Calculated properties

| crystal | symmetry | case | method | remark | result |
|---|---|---|---|---|---|
| low-cristobalite SiO2 (101) facet terminated by single silanols at 4.9/nm² | - | O atom (in C4H11O3Si; bonded to H and Si; accepting an H bond from O) of the adsorbed product of the step O-Si(OEt)3* + H2O → O-Si(OH)(OEt)2* + EtOH (earlier: Si(OEt)4 binds at O-H and loses OEt as EtOH), coverage 0.61 per nm² | r2SCAN ΔSCF on r2SCAN+rVV10 geometries | not checked against measurements; the product may have lower forms | XPS chemical shift of O 1s vs. O bonded to 2 H in H2O(g) -1.05 eV; ΔBE_initial(O 1s) vs. O bonded to 2 H in H2O(g) 0.99 eV; final-state contribution to the O 1s core-level shift relative to O bonded to 2 H in gas-phase H2O -2.04 eV |
| IGZO | P2/m | Li on the Zn site neighboring an O vacancy (Li(Zn)–V(O)), Ga and Zn ordered in rows, charge +1, on the O site with 1 Zn at 1.98 Å and 3 In at 2.15 to 2.17 Å, atom: O with 1 Ga at 1.89 Å, 1 Li at 1.91 Å, 1 Zn at 1.99 Å and 1 In at 2.37 Å, 1.9 Å from the defect | r2SCAN ΔSCF | such values missed their lab check | O 1s core-level shift relative to the same site in the perfect crystal -0.22 eV; O 1s core-level binding energy shift relative to the average over O sites in the perfect crystal -0.15 eV; O 1s initial-state CLS vs. the equivalent site in defect-free bulk -0.06 eV; final-state contribution to the O 1s core-level shift relative to the same site in the perfect crystal -0.16 eV |
| clean (010)-oriented NiSi surface (Pnma convention, b shorter than a and c) | - | O atom (bonded to O, and to Si of the surface; one of 2 alike) of intact adsorbed O3, coverage 0.89 per nm² | PBEsol ΔSCF on r2SCAN+rVV10 geometries | not checked against measurements; the thin slab distorts; the surface is metastable, as it has a lower form; at best metastable, as a reacted form is lower | O 1s core-electron binding energy shift (ΔCEBE) from O-bound O in O3 vapor, vacuum-referenced by adding the adsorbate-free surface's work function -5.64 eV |
| amorphous ternary oxide containing gallium and zinc in a mole ratio of 5 to 1 | - | O atom (of a hydroxyl; neighbours Ga at 1.82 Å (which has 4 O), Ga at 1.97 Å (6 O); H at 0.979 Å; 0.98 Å from the defect) at interstitial H (charge +1; as a hydroxyl; nearest metals Ga at 2.3 Å, Ga at 2.4 Å, Ga at 2.5 Å, Ga at 2.5 Å and Ga at 3.1 Å) | r2SCAN ΔSCF | a learned potential made the glass; without the cell's charged background, about 0.2 eV higher per unit of positive charge | ΔBE(O 1s) relative to the O mean in the defect-free film 1.20 eV |
| clean Pt(111) surface | - | O atom (in C8H10O2Ru; bonded to C; one of 2 alike) of the adsorbed product of the step Ru(dmbd)(CO)3 → Ru(dmbd)(CO)2* + CO* (dmbd = 2,3-dimethylbutadiene), coverage 0.94 per nm² | r2SCAN ΔSCF on r2SCAN+rVV10 geometries | not checked against measurements; the program warned about the relaxation's electronic state; the product may have lower forms | ΔEB(O 1s) with Φ of the adsorbate-free surface added, referenced to the O site bonded to C in gaseous Ru(2,3-dimethylbutadiene)(CO)3 -2.35 eV; initial-state part of the O 1s shift (relative to O bonded to C in gaseous Ru(dmbd)(CO)3, after adding the adsorbate-free surface's work function) 0.08 eV; final-state (screening) part of the O 1s shift (relative to O bonded to C in gaseous Ru(dmbd)(CO)3, after adding the adsorbate-free surface's work function) -2.43 eV |
| amorphous ternary oxide containing indium and zinc in a mole ratio of 1 to 3 | - | O atom (of those within 4 Å) whose 1s level changes most at interstitial H (charge -1) | r2SCAN ΔSCF | not checked against measurements; a learned potential made the glass; without the cell's charged background, about 0.2 eV higher per unit of positive charge; some sites include a lasting rearrangement of the glass; most sites probably have a lower form | avg. ΔBE(O 1s) (16 sites, vs. mean O BE of the defect-free film) -0.31 eV; O 1s core-level binding energy shift relative to the O average in the defect-free film (minimum over 16 sites) -0.89 eV; highest O 1s core-level shift among 16 sites, relative to the mean O 1s binding energy of the defect-free film 0.59 eV; O 1s XPS binding energy shift from the oxygen average of the defect-free film, mean of the 5 sites coordinated to 2 In and 2 Zn -0.32 eV; O 1s XPS binding energy shift from the oxygen average of the defect-free film, mean of the 8 sites coordinated to 1 In and 3 Zn -0.19 eV |
| fluorinated m-HfO2(001) with 7.6 bridging F/nm² | - | O atom (bonded to Mo) of intact adsorbed MoO2Cl2, coverage 0.95 per nm² | HSE06 ΔSCF on r2SCAN+rVV10 geometries | not checked against measurements; one of several forms of this termination; the surface is metastable, as it has a lower form; partly dissociated, with a bond stretched by over 18% | O 1s XPS chemical shift referenced to the O atom bonded to Mo in the free MoO2Cl2 molecule -0.91 eV |
| amorphous In-Ga-Zn-O (In:Ga:Zn = 4:1:1) | - | O atom (neighbours In at 2.08 Å (which has 5 O), In at 2.10 Å (5 O), In at 2.13 Å (6 O); 2.52 Å from the defect) at an O vacancy holding one H (charge +1; as H on metal; the missing O was bonded to 3 In and 1 Zn; nearest metals In at 2.0 Å, In at 2.2 Å, Zn at 2.3 Å, In at 2.4 Å and Zn at 3.2 Å) | HSE06 ΔSCF on r2SCAN geometries | not checked against measurements; a learned potential made the glass; without the cell's charged background, about 0.2 eV higher per unit of positive charge | ΔBE(O 1s) relative to the O mean in the defect-free film 0.38 eV |
| amorphous ternary oxide containing indium and gallium in a mole ratio of 1 to 1 | - | O atom (neighbours Ga at 1.88 Å (which has 5 O), In at 2.15 Å (5 O), In at 2.16 Å (5 O), In at 2.33 Å (7 O)), defect-free, quenched sample 1 | r2SCAN ΔSCF | not checked against measurements; a learned potential made the glass | ΔBE(O 1s) relative to the O mean in the defect-free film -0.11 eV |
| amorphous ternary oxide containing indium and gallium in a mole ratio of 1 to 5 | - | O atom (neighbours Ga at 1.87 Å (which has 4 O), Ga at 1.87 Å (5 O), Ga at 1.99 Å (4 O); 2.54 Å from the defect) at interstitial H (charge -1; as H on metal; nearest metals Ga at 1.6 Å, In at 2.5 Å, Ga at 3.0 Å, Ga at 3.2 Å and Ga at 3.5 Å) | LAK ΔSCF on r2SCAN geometries | not checked against measurements; a learned potential made the glass; usually not the lowest form at this charge; without the cell's charged background, about 0.2 eV higher per unit of positive charge | ΔBE(O 1s) relative to the O mean in the defect-free film -0.53 eV |
| layer of (100)-oriented o-Hf0.5Zr0.5O2 with an amorphous SiO2 underlayer | - | O atom (bonded to 1 Si at 1.67 Å, 1 Hf at 2.14 Å and 1 Zr at 2.19 Å; 2.1 Å from the defect's centre; 0.5 Å into the orthorhombic Hf0.5Zr0.5O2 from the interface) at an O vacancy (charge +2; 0.3 Å into the orthorhombic Hf0.5Zr0.5O2 from the interface) in a stack | r2SCAN ΔSCF on HSE06 geometries | atoms' shifts narrowly missed their lab check; one small model of the interface; the alloy is an ordered stand-in; includes a wider rearrangement of the stack; atoms move off their sites; the defect has rebonded away from its first site | core-level O 1s binding-energy shift (relative to the mean line inside the orthorhombic Hf0.5Zr0.5O2 without the defect) 1.74 eV |
| 4H-silicon carbide | P6_3mc | B on the C site neighboring an O interstitial defect (B(C)–O(i)), 4H polytype, charge +1, on the C site with 4 Si at 1.89 Å, atom: O with 1 B at 1.38 Å and 2 Si at 1.75 to 1.76 Å, part of the defect | PBEsol ΔSCF on r2SCAN geometries | such values missed their lab check | O 1s core-level shift with respect to O_C in the +2 charge state -0.62 eV |
| HfZrO4 | Pc | vacancy of O next to interstitial H, polar orthorhombic phase, Hf and Zr in alternate (001) planes, charge +1, on the O site with 2 Hf at 2.04 to 2.14 Å and 1 Zr at 2.17 Å, atom: O with 2 Hf at 2.10 to 2.31 Å and 2 Zr at 2.17 to 2.23 Å, 2.4 Å from the defect | r2SCAN ΔSCF | such values missed their lab check; the H fills the vacancy | O 1s core-level shift relative to the same site in the perfect crystal 0.28 eV; O 1s core-level binding energy shift relative to the average over O sites in the perfect crystal 0.50 eV; O 1s initial-state CLS vs. the equivalent site in defect-free bulk 0.32 eV; final-state contribution to the O 1s core-level shift relative to the same site in the perfect crystal -0.04 eV |
| TaN(001)–amorphous Al2O3–TaN(001) junction with O added at an areal density of 4.8 nm⁻² | - | O atom (bonded to 3 Al at 1.74 to 1.84 Å; 4.3 Å into the amorphous Al2O3 from the electrode's outer plane) in a stack | PBEsol ΔSCF on r2SCAN geometries | atoms' shifts narrowly missed their lab check; one small model of the interface; the stack has a lower, rebuilt form; the shift's zero is unsure by a few tenths of an eV | O 1s CLS vs. mean BE in a-Al2O3 at 3–5.5 Å from the metal -0.60 eV; initial-state shift of the oxygen 1s binding energy from its average in the amorphous Al2O3 at distances of 3 to 5.5 Å from the metal -0.69 eV; final-state (relaxation) component of the O 1s chemical shift referenced to the mean peak position in amorphous Al2O3 at 3 to 5.5 Å from the metal 0.09 eV |
| Al-incorporated HfO2/SiO2 on Si(001) | - | O atom (bonded to 2 Si at 1.62 to 1.63 Å with an angle of 143°; 3.3 Å from the defect's centre; 1.0 Å into the amorphous SiO2 from the Si/SiO2 interface at the channel's lower face) at a Si dangling bond (backed by three Si) (charge +1; 1.0 Å into the Si from the Si/SiO2 interface at the channel's lower face) in a stack | r2SCAN ΔSCF on HSE06 geometries | atoms' shifts narrowly missed their lab check; one small model of the interface; a final state kept from drawing electrons into an empty level | O 1s core-level shift relative to the same atom in the defect-free structure -0.05 eV |
| amorphous In-Ga-Zn-O (In:Ga:Zn = 4:2:3) | - | O atom (of those within 4 Å) whose 1s level changes most at interstitial H (charge -1) | HSE06 ΔSCF on r2SCAN geometries | not checked against measurements; a learned potential made the glass; without the cell's charged background, about 0.2 eV higher per unit of positive charge; some sites include a lasting rearrangement of the glass; most sites probably have a lower form | avg. ΔBE(O 1s) (23 sites, vs. mean O BE of the defect-free film) -0.32 eV; O 1s core-level binding energy shift relative to the O average in the defect-free film (minimum over 23 sites) -0.97 eV; highest O 1s core-level shift among 23 sites, relative to the mean O 1s binding energy of the defect-free film 0.60 eV |